First-principles data

Within r2SCAN+rVV10 with HSE06 band edges, Mg(10-10) on an AlN(10-10) substrate, fit 3 (remark: this method failed a lab check: a barrier's change between two metals on one substrate) is found to have an n-type Schottky barrier height of 2.78 eV and a p-type Schottky barrier height of 2.87 eV. Measurements on Mg on AlN find a Schottky barrier for electrons of 1.64 eV (film, counter-electrode).
Within r2SCAN with HSE06 band edges, InAs(110) contacted by Pd2Si (remark: this method failed a lab check: a barrier's change between two contacts on one III–V crystal; this method failed a lab check: a barrier's change between two nitrides or other such compounds on Si or Ge) is found to have an n-type Schottky barrier height of -0.450 eV and a p-type Schottky barrier height of 0.699 eV.
the 1L BiOI/Pb(111) interface was studied in r2SCAN+rVV10 with HSE06 band edges (remark: this method failed a lab check: a barrier's change between two contacts, against spectra), where its n-type Schottky barrier height equals -0.470 eV and its p-type Schottky barrier height equals 2.53 eV.
Within r2SCAN+rVV10 with HSE06 band edges, PdSi(111) on a ZnTe(110) substrate (remark: this method failed a lab check: a barrier's change between two metals on one substrate) is found to have an n-type Schottky barrier height of 1.38 eV and a p-type Schottky barrier height of 0.652 eV.
Ba2Nb5O9(001) on a BeTe(110) substrate was studied in r2SCAN+rVV10 with HSE06 band edges (remark: this method failed a lab check: a barrier's change between two metals on one substrate), where its n-type Schottky barrier height equals 0.330 eV and its p-type Schottky barrier height equals 2.05 eV.
Within r2SCAN+rVV10 with HSE06 band edges, P63/mmc Ti(0001) on Pmn21 Cu3AsS4(110) (remark: this method failed a lab check: a barrier's change between two metals on one substrate) is found to have an n-type Schottky barrier height of 0.468 eV and a p-type Schottky barrier height of 0.502 eV.
Within r2SCAN+rVV10 with HSE06 band edges, Au(100) on a Ba2SnO4(001) substrate (remark: this method failed a lab check: a barrier's change between two metals on one substrate) is found to have an n-type Schottky barrier height of 2.47 eV and a p-type Schottky barrier height of 1.95 eV.
Within r2SCAN+rVV10 with HSE06 band edges, the 1L WSi2N4/VS2 interface (remark: this method failed a lab check: a barrier's change between two contacts, against spectra) is found to have an n-type Schottky barrier height of 2.34 eV and a p-type Schottky barrier height of 0.355 eV.